| formula | symmetry | case | theory | result | observed |
|---|---|---|---|---|---|
| Nb4RuAlC2 | P-3m1 | B substituting for C (site 1 of 3), 8.33% B | r²SCAN | density of states within about 0.4 eV of the Fermi level 0.473 states/eV per atom | - |
| YAl2 | Fd-3m | Sn substituting for Al, 1 in 16 | PBEsol+SOC | density of states within about 0.4 eV of the Fermi level 0.481 states/eV per atom | - |
| hexagonal MgYGa | #189 | (10-10)-oriented surface, 6.2 Å thick layer | DFT-LDA | calculated band gap 0.00 eV | - |
| AlN | Fm-3m | (001) surface, 10.1 Å film | r²SCAN | electron affinity 1.06 eV | AlN (phase not stated): electron affinity 1.9 eV (clean surface, approximate) |
| PtCuGaAs | P3m1 | (11-20) surface, 3.8 Å film | GGA-PBEsol | density of states within about 0.2 eV of the Fermi level 0.540 states/eV per atom | - |
| orthorhombic RbYCdAs2 | #36 | (010)-oriented surface, 7.5 Å thick layer | PET-OMat-S (machine-learned potential) | surface energy 0.71 J/m2 | - |
| HfSiC2 | P3m1 | (11-20) surface, 8.3 Å film | HSE06@PBE | calculated smallest direct gap 1.532 eV | - |
| ferroelectric orthorhombic zirconium dioxide | - | (100)-oriented surface, 7.9 Å thick layer | GGA-PBEsol | mean distance to the nearest neighbour 2.013 Å; distance between the film's outermost nuclei 7.145 Å; shortest distance between two atoms 2.007 Å | - |